First-principles data

Calculations on a surface Ru atom (bonded to 9 Ru, and to C of the adsorbate; level with the adsorbate-free surface's top heavy atom; one of 3 alike) beside reacted SiMe3(OEt) (split into C4H11OSi (on Ru) and CH3 (on Ru)) on bare Ru(0001) (coverage 0.99 per nm²) with PBEsol ΔSCF on r2SCAN+rVV10 geometries (remark: its lab check passed, but had no case like this; other products may be lower) yield a core-level Ru 3d5/2 binding energy (from the Fermi level, calibrated to one measured line) of 279.75 eV and a core-level Ru 3d5/2 binding-energy shift (relative to the substrate's own line) of -0.24 eV.
Calculations on a surface Ru atom (bonded to 6 Al and 4 Ru, and to Cl of the adsorbate; 0.1 Å above the adsorbate-free surface's top heavy atom; one of 2 alike) beside reacted SiH3Cl (split into SiH (on Ru), 2 × H (on Ru) and Cl (on Al and Ru)) on bare RuAl(110) (coverage 1.00 per nm²) with r2SCAN ΔSCF on r2SCAN+rVV10 geometries (remark: its lab check passed, but had no case like this; its calibration, in a metal, may not carry over; other products may be lower) yield a core-level Ru 3d5/2 binding energy (from the Fermi level, calibrated to one measured line) of 278.66 eV.